Within r2SCAN+rVV10, PtIrTe3 (R-3m) is found to have an E$_f$ of -0.3 eV atom⁻¹. Within HSE06, Mg$_4$Se$_3$Te (Pmn2$_1$, #31) is found to have a computed band gap of 3.5 eV. The (11-20) surface of RbMo3Se3 (P63/m) was studied in r2SCAN, where its work function Φ equals 3.9 eV. Within r2SCAN, Mg$_{32}$Pt$_{16}$Sn$_{15}$W (Fmm2, #42) is found to have an average volume per atom of 19 Å3/atom. Within a search for surface states (r2SCAN+rVV10), Ag$_2$BeSiTe$_4$ (I$\bar{4}$, #82) (face: (0 0 1)) is found to have a computed band gap at the surface of 1.05 eV. Within HSE06, CsSiTe3 (Cc) is found to have a computed smallest direct gap of 1.94 eV. Sc4Se5S (C2/m) was studied in HSE06, where its computed smallest direct gap equals 0.59 eV and its computed E$_g$^SOC equals 0.40 eV. Within r2SCAN, Hf$_3$O$_8$Zr (P$\bar{1}$, #2) (element: Hf) is found to have an average Hf 4f7/2 screening shift of 1.92 eV. The (101) surface plane of C$_4$Hf$_5$O (C2/m, #12) was studied in r2SCAN, where its work function Φ equals 2.8 eV. Within PBEsol, the (010) surface plane of Mg$_3$RhSn (Cmcm, #63) is found to have a work function Φ of 3.5 eV. B$_8$CoRh$_{18}$Zn$_{10}$ (P4/mbm, #127) was studied in r2SCAN, where its incompressibility equals 217 GPa. The (310) surface of Ti3AlN (Pm-3m) was studied in r2SCAN, where its surface energy equals 2.2 J m⁻².